First-principles data

compound  symmetry  system  theory  remark  peak τ-scaled power factor σS²/τ at 300 K [×10¹⁰ W/(m K² s)]  peak τ-scaled power factor σS²/τ at 600 K [×10¹⁰ W/(m K² s)]  peak τ-scaled power factor σS²/τ at 900 K [×10¹⁰ W/(m K² s)]
BaTiN2  P4/nmm  electrons  r2SCAN+SOC  The undoped crystal's own electrons and holes change the coefficient by 10 μV/K or more up to 10¹⁸ per cm³ at 900 K, and the second set's often at heavier doping and lower temperature too. Those values hang on the gap, and on giving electrons and holes the same relaxation time. r2SCAN usually makes a gap too narrow. HSE06 gives these bands a gap of 1.74 eV  6.9  13  18
monoclinic LiYO2  P21/c  electrons  r2SCAN+SOC  -  2.9  8.1  14